Calculations on a cadmium atom occupying a lithium lattice site (Cd$_\text{Li}$) in α-Li$_{2}$O (3.85% Cd substitution) with PBEsol yield a net spin moment of the cell of 0.974 μB and a largest spin moment on one atom of 0.172 μB.